Calculated properties

Crystal, Functional, Surface energy [J/m2]
filled β-manganese Mo₃Co₂N(210) slab, r²SCAN, 2.87